DFT results

At the HSE06 level, the (11-20) surface of Sr2PdAl (space group R3m) (13.1 Å film) (remark: doubtful: it includes the strain energy of another functional's geometry) shows a specific surface energy of 0.60 J m-2. At the PBEsol level, a Fe atom occupying a Cr lattice site (Fe_Cr) in CrPd3Au2 (space group P2/m) (1 of 4 replaced) shows a length of lattice vector a of 3.975 Å, a b-axis length of 3.841 Å, a lattice parameter c of 6.265 Å, an average bond length at the dopant site (12 nearest neighbors) of 2.746 Å and a relative variation of the volume per atom of -0.313 %. At the r2SCAN+rVV10 level, a 2D sheet of Ni5AlSe2 (space group I4/mmm) (layer count 1) shows a N(E) within ~0.2 eV of E_F of 0.439 states/eV per atom. According to r2SCAN+D3(BJ), a neutral H interstitial in TiTe2 (space group P63mc) (24-atom cell) has a N(E) within ~0.4 eV of E_F of 0.428 states/eV per atom. At the HSE06 level, the (010) surface of MgCdZn2Se4 (space group Cm) (6.2 Å film) shows a computed minimum direct energy gap of 2.881 eV. At the PBEsol+DMFT level, a Cl atom occupying a Br lattice site (Cl_Br) in NbBr2I2 (space group Immm) (1 of 12 replaced) shows a long-time d-shell moment in the paramagnet (maximum over sites) of 0.093 μB and a largest instantaneous d-shell magnetic moment of 1.609 μB. According to HSE06, a neutral Co monovacancy (V_Co) in HfCoIn5 (space group P4/mmm) (relative to the pure elements, supercell of 28 atoms) (remark: doubtful: it includes the strain energy of another functional's geometry) has a formation energy of -0.31 eV. According to HSE12s, Tl2PdHgCl6 (010) (space group C2/m) (film thickness 10.2 Å) has an E_vac − E_CBM of 4.28 eV. According to r²SCAN, the (001) surface of TaTi2O6 (space group P42/mnm) (13.4 Å film) has a magnetization M of 0.11 Bohr magnetons per atom. According to r²SCAN, K2Mn3S4 (space group P2/c) (remark: not the ground state) has a computed largest eigenvalue gap in the neighborhood of the Fermi level of 1.243 eV and a computed ε(lowest unoccupied) − ε(highest occupied) of 1.243 eV. According to r2SCAN+rVV10, the neutral Cu self-interstitial (Cu_i) in LaCu2Ga3 (space group P6/mmm) (relative to the pure elements, supercell of 36 atoms) (remark: doubtful: it includes the strain energy of another functional's geometry) has a formation energy of 2.13 eV. At the HSE12s level, Zr4CoAg (110) (space group P4/mmm) (film thickness 6.8 Å) shows a computed band gap of 0.00 eV. At the HSE12 level, a 2D sheet of ScBr3 (space group R-3) (4L) shows a computed minimum direct energy gap of 4.836 eV. As measured, bulk ScBr3 (R-3) has an optical gap of 3.5 eV (p to d band edge, approximate, optical absorption). According to r²SCAN, the (10-11) surface of Ag4Sn2Se5 (space group R-3m) (3.6 Å film) has a specific surface energy of 0.28 J m-2. According to HSE06, SrNiSi3 (space group I4mm) has a computed band gap of 0.00 eV. According to r²SCAN, AlGa2S3 (space group Cm) has a harmonic mean of the directional hole effective masses of 0.997 mₑ. According to PBEsol, the (110) surface of V4W3Mn (space group P4/mmm) (10.6 Å film) has a N(E) within ~0.2 eV of E_F of 0.832 states/eV per atom. According to PBEsol, PtAg (space group P4/nmm) has a N(E) within ~0.2 eV of E_F of 0.884 states/eV per atom and an average v_F of 4.013 10⁵ m/s. At the BEEF-vdW level, the (100) surface of Zr2AlSi2 (space group Immm) (3.9 Å film) shows a work function Φ of 4.57 eV. According to HSE06, a Pt atom occupying an Al lattice site (Pt_Al) in Ti2AlN (space group P63/mmc) (12.5% Pt-doped) has a N(E) within ~0.4 eV of E_F of 0.322 states/eV per atom. At the LDA level, CsRbPdH2 (space group Cmcm) (remark: doubtful) shows a harmonic mean of the directional hole effective masses of 0.787 mₑ. At the r²SCAN level, LuSn2 (001) (space group Cmcm) (film thickness 10.6 Å) shows a N(E) within ~0.2 eV of E_F of 0.556 states/eV per atom. At the r2SCAN+SOC level, a neutral Mo-on-W antisite defect (Mo_W) in NbW2Mo5 (space group I4/mmm) (relative to the pure elements, supercell of 32 atoms) (remark: doubtful: it includes the strain energy of another functional's geometry) shows a formation energy of 0.02 eV. According to r²SCAN, a neutral Mg-on-Co antisite defect (Mg_Co) in MgCoNi2C (space group P4/mmm) (cell size N_atoms = 30) has a N(E) within ~0.4 eV of E_F of 0.586 states/eV per atom.